DFT results

| Formula | Space group | System | Theory | Remark | Result |
|---|---|---|---|---|---|
| TaSi2 | P6222 | F migration by the interstitial mechanism | RPBE on rescaled r2SCAN geometries | not checked against measurements | classical energy barrier to three-dimensional migration (no ZPE) 0.52 eV; E_m for 3D diffusion (incl. r2SCAN ZPE) 0.50 eV |
| palladium monosilicide (PdSi) | No. 62 | Si on the Pd site | PBEsol + defect scattering theory | not checked against measurements | average residual resistivity per at.% over crystal directions, dilute limit 32.4 μΩ cm per at.% |
| the reaction HCl* → Cl* + H* on Ir(111) precovered with 6.8 Cl per nm² | - | 1.03 nm² cell | harmonic transition-state theory on optB88-vdW//rev-vdW-DF2 | the same calculation in rev-vdW-DF2 missed its lab check on clean surfaces' barriers | log₁₀(k_−1/s⁻¹), reverse step, per site with θ = 1 for each reacting adsorbate, T = 300 °C 5.5 |
| atomic Br adsorbed on bare C54-TiSi2(001) | - | surface concentration 0.64E14 cm-2 | r2SCAN+rVV10 | the clean slab may have lower forms; the thin slab distorts; the surface is metastable, as it has a lower form; a bond of the surface opens | length of the shortest adsorbate-to-surface Br-Ti bond 2.65 Å |